At the r2SCAN+U+rVV10 level, Cr3Ge2O7Cl3 (space group R3m) shows a density of 3.83 g/cm3 and an E_hull (compound itself excluded from the hull) of 113 meV/atom.

According to r2SCAN+U, MnSr2O3 (space group Pnma) has a magnetic moment per atom of 0.00 μB per atom.

According to HSE06 hybrid DFT, BiScB2O6 (space group R-3) has a volume per atom of 11.4 Å³ per atom.

According to r2SCAN meta-GGA, Nd2SiO5 (space group C2/c) has a formation energy of -3.54 eV per atom.

According to HSE06 hybrid DFT, Ba4Li2Si4O12Te (space group I-42m) has a computed band gap E_g of 3.92 eV.

At the r2SCAN meta-GGA level, CaY4Sb4Te (space group P63mc) shows a formation energy of -1.46 eV per atom.

At the r2SCAN meta-GGA level, Pa4N5Te3 (space group Cmcm) shows a density of 9.43 g/cm3, an E_hull (compound itself excluded from the hull) of 18 meV/atom, a cohesive energy (E_coh) of 6.41 eV per atom and a density of states at the Fermi level of 0.29 per eV per atom.

At the r2SCAN meta-GGA level, a neutral Al-site vacancy (V_Al) in Ti4AlN4 (space group P63/mmc) shows a M_tot(with vacancy) − M_tot(pristine) of 0.00 μ_B.

According to DFT (PBEsol), CuCsSiS3 (space group C2/m) has a K_0 of 8 GPa.

At the r2SCAN meta-GGA level, Bi2O3 (space group R3) shows a G of 30 GPa and a Young's modulus E of 75 GPa. As measured, Bi2O3 (β (tetragonal)) has a Young's modulus of 90 GPa (490 nm film on fused quartz, (021) oriented, nanoindentation).

At the r2SCAN meta-GGA level, Zr5Co4 (space group I-43m) shows a density of 7.41 g/cm3, an E_hull (compound itself excluded from the hull) of 62 meV/atom, a cohesive energy (E_coh) of 5.48 eV per atom and a density of states at the Fermi level of 0.59 per eV per atom.

At the r2SCAN+rVV10 level, MnVP (space group Pnma) shows a G of 119 GPa and a Young's modulus E of 294 GPa.

At the r2SCAN+rVV10 level, Mg2TcB6F24 (space group R-3) (remark: the magnetic order is undecided) shows a highest magnetic moment on any atom of 3.58 μ_B, a net magnetization of 0.15 T and a lowest energy among non-FM spin configurations, referenced to FM of 0.0 meV per magnetic atom.

At the r2SCAN meta-GGA level, ScPd7 (space group I4/mmm) shows a formation energy of -0.46 eV per atom.

According to RPBE, AlInPd4 (120) (space group Pmn21) has a RPBE adsorption energy of H of -0.34 eV.

At the r2SCAN meta-GGA level, the (001) surface of SmWN3 (space group Pna21) (remark: may be polar) shows a surface energy σ of 1.78 J/m^2.